YTaSe6 in Pm
functional: r²SCAN+D3(BJ)
mass per unit volume: 6.568 g/cm3
average nearest-neighbor distance: 2.577 Å
unit-cell edge length a: 5.334 Å
b-axis lattice constant: 3.677 Å
lattice constant c: 9.644 Å
β (conventional cell): 96.18 deg

Cs2AgInCl4F2 in I4/mmm
functional: r2SCAN
mass per unit volume: 4.295 g/cm3
average nearest-neighbor distance: 2.610 Å
unit-cell edge length a: 7.433 Å
lattice constant c: 9.354 Å
average distance from Cl to its 2 nearest neighbors: 2.628 Å
average distance from F to its 2 nearest neighbors: 2.338 Å

Fe2TaVO8 in Amm2
functional: r2SCAN
mass per unit volume: 5.258 g/cm3
average nearest-neighbor distance: 1.805 Å
unit-cell edge length a: 6.152 Å
b-axis lattice constant: 5.750 Å
lattice constant c: 8.420 Å
average distance from V to its 4 nearest neighbors: 1.733 Å

Na6AsPS8 in P-4
functional: PBEsol
mass per unit volume: 2.457 g/cm3
average nearest-neighbor distance: 2.392 Å
unit-cell edge length a: 6.930 Å
lattice constant c: 7.042 Å
average distance from P to its 4 nearest neighbors: 2.061 Å
average distance from As to its 4 nearest neighbors: 2.187 Å

Sc6AlInN8 in P2
functional: r2SCAN
mass per unit volume: 4.827 g/cm3
average nearest-neighbor distance: 2.196 Å
unit-cell edge length a: 5.472 Å
b-axis lattice constant: 6.349 Å
lattice constant c: 5.496 Å
β (conventional cell): 109.3 deg

NaBiF6 in Fm-3m
functional: r2SCAN
mass per unit volume: 3.731 g/cm3
average nearest-neighbor distance: 2.037 Å
closest atom–atom distance: 2.007 Å

TiInO3 in R3c
functional: PBE
mass per unit volume: 5.925 g/cm3
average nearest-neighbor distance: 2.032 Å
unit-cell edge length a: 5.452 Å
lattice constant c: 13.76 Å
average distance from In to its 6 nearest neighbors: 2.313 Å
average distance from Ti to its 6 nearest neighbors: 2.039 Å

Si2SeS3 in Cm
functional: PBE+D3(BJ)
mass per unit volume: 2.586 g/cm3
average nearest-neighbor distance: 2.168 Å
unit-cell edge length a: 11.12 Å
b-axis lattice constant: 5.597 Å
lattice constant c: 5.481 Å
β (conventional cell): 119.4 deg

CsRbNa2Be2F8 in P3
functional: PBEsol
mass per unit volume: 3.023 g/cm3
average nearest-neighbor distance: 1.848 Å
unit-cell edge length a: 5.470 Å
lattice constant c: 9.206 Å
average distance from Rb to its 9 nearest neighbors: 3.016 Å
average distance from Cs to its 9 nearest neighbors: 3.072 Å

GaSc3B2N6 in Cm
functional: PBE
mass per unit volume: 3.970 g/cm3
average nearest-neighbor distance: 1.782 Å
unit-cell edge length a: 11.42 Å
b-axis lattice constant: 3.182 Å
lattice constant c: 7.276 Å
β (conventional cell): 101.0 deg

TaNbMoWSe8 in Pmm2
functional: rev-vdW-DF2
mass per unit volume: 7.707 g/cm3
average nearest-neighbor distance: 2.570 Å
unit-cell edge length a: 3.374 Å
b-axis lattice constant: 12.93 Å
lattice constant c: 5.854 Å
average distance from W to its 6 nearest neighbors: 2.556 Å

WZrMo2Se8 in Pmm2
functional: rev-vdW-DF2
mass per unit volume: 7.092 g/cm3
average nearest-neighbor distance: 2.567 Å
unit-cell edge length a: 3.381 Å
b-axis lattice constant: 12.94 Å
lattice constant c: 5.882 Å
average distance from Mo to its 6 nearest neighbors: 2.561 Å

CaMgF4 in I41md
functional: PBE
mass per unit volume: 2.812 g/cm3
average nearest-neighbor distance: 2.052 Å
unit-cell edge length a: 7.036 Å
lattice constant c: 6.697 Å
average distance from Mg to its 6 nearest neighbors: 2.065 Å
average distance from Ca to its 6 nearest neighbors: 2.255 Å

TaW2MoS8 in P1
functional: PBE+D3(BJ)
mass per unit volume: 7.142 g/cm3
average nearest-neighbor distance: 2.408 Å
unit-cell edge length a: 5.543 Å
b-axis lattice constant: 6.402 Å
lattice constant c: 6.967 Å
average distance from W to its 6 nearest neighbors: 2.407 Å

Cs4NaAgTa2S8 in F222
functional: PBEsol
mass per unit volume: 4.057 g/cm3
average nearest-neighbor distance: 2.639 Å
unit-cell edge length a: 6.167 Å
b-axis lattice constant: 14.04 Å
lattice constant c: 24.21 Å
average distance from Ag to its 4 nearest neighbors: 2.565 Å

Ga6As2PSb3 in P31m
functional: PBE
mass per unit volume: 5.076 g/cm3
average nearest-neighbor distance: 2.503 Å
unit-cell edge length a: 7.258 Å
lattice constant c: 6.916 Å
average distance from As to its 4 nearest neighbors: 2.551 Å
average distance from P to its 4 nearest neighbors: 2.449 Å